Simulation summary

formula & space group & system & method & remark & result \\
\hline
rutile (TiO2) & - & Y-for-Ti substitution (YTi), M_tot = 1 μ_B at q = 0, M_tot = 0 μ_B at q = -1 & DD-r2SCAN + one-dimensional multiphonon theory with HSE06 coupling & depends on the cell's size; other routes probably dominate; such values missed their lab check badly, and real capture can be far faster & direct nonradiative multiphonon electron capture cross section at T = 300 K, initial charge state 0 8.6e-24 cm² \\
HfZrO4 & Pc, No. 7 & H–Al defect pair (H_i–Al_Zr), net magnetization 1 μB (q = -1), 0 μB (q = -2), metastable geometry for q = -2 & DD-r2SCAN + one-dimensional multiphonon theory with HSE06 coupling & one charge is never the lowest (negative U); such values missed their lab check badly, and real capture can be far faster & direct nonradiative multiphonon electron capture cross section at T = 300 K, initial charge state -1 1.5e-17 cm² \\
α-quartz SiO2 & P3_221, No. 154 & K–C defect pair (K_i–C_O), net magnetization 2 μB (q = +1), 1 μB (q = 0), metastable geometry for q = 0 & r2SCAN + one-dimensional multiphonon theory with HSE06 coupling & the carrier changes its orbital on the way; other routes probably dominate; such values missed their lab check badly, and real capture can be far faster & hole trapping cross-section at 300 K, direct multiphonon mechanism, trap charge 0 before capture 1.2e-22 cm² \\
wurtzite GaN & P6_3mc, No. 186 & vacancy–Al defect pair (VGa–AlGa), M_tot = 1 μ_B at q = -2, M_tot = 0 μ_B at q = -3 & r2SCAN + one-dimensional multiphonon theory with HSE06 coupling & such values missed their lab check badly, and real capture can be far faster & direct nonradiative multiphonon electron capture cross section at T = 300 K, initial charge state -2 3.8e-20 cm² \\
wurtzite AlN & - & H–Ti defect pair (H_i–Ti_Al), net magnetization 0 μB (q = +2), 1 μB (q = +1), metastable geometry for q = +1 & HISS + one-dimensional multiphonon theory with HSE06 coupling & one charge is never the lowest (negative U); the pair isn't bound at some charges; other routes probably dominate; depends on where the coupling is taken; such values missed their lab check badly, and real capture can be far faster & direct nonradiative multiphonon electron capture cross section at T = 300 K, initial charge state +2 7.2e-23 cm² \\
InGaZnO4 & P2/m, No. 10 & vacancy–Al defect pair (VZn–AlGa), ordered-cation model, N↑ − N↓ equivalent to 1 μB at q = +1 and 0 μB at q = 0 & HSE06 + one-dimensional multiphonon theory & one charge is never the lowest (negative U); the carrier changes its orbital on the way; from an extrapolated curve; such values missed their lab check badly, and real capture can be far faster & hole trapping cross-section at 300 K, direct multiphonon mechanism, trap charge 0 before capture 9.9e-15 cm²; hole trapping cross-section at 150 K, direct multiphonon mechanism, trap charge 0 before capture 1.6e-14 cm²; hole trapping cross-section at 450 K, direct multiphonon mechanism, trap charge 0 before capture 6.9e-15 cm²; direct multiphonon hole capture coefficient at 300 K for the defect in charge state 0 8e-08 cm³/s; activation energy of the hole capture cross section near 300 K for charge state 0 -0.02 eV \\
bixbyite In2O3 & Ia-3, No. 206 & vacancy–Ti defect pair (VIn–TiIn), on In bonded to 6 O at 2.18 Å on average and In bonded to 6 O at 2.19 Å on average, magnetization 1 μB per cell at charge +1 and 0 μB per cell at charge 0 & HISS + one-dimensional multiphonon theory with HSE06 coupling & one charge is never the lowest (negative U); the host also self-traps holes; such values missed their lab check badly, and real capture can be far faster & hole trapping cross-section at 300 K, direct multiphonon mechanism, trap charge 0 before capture 1.8e-16 cm² \\
monoclinic HfO2 & - & vacancy–Sc defect pair (VO–ScHf), O site, CN = 4 (Hf), d_avg = 2.20 Å, M = 1 μB (q = 0), 0 μB (q = -1), metastable at q = 0 & DD-r2SCAN + one-dimensional multiphonon theory with HSE06 coupling & such values missed their lab check badly, and real capture can be far faster & direct nonradiative multiphonon electron capture cross section at T = 300 K, initial charge state 0 5.2e-18 cm² \\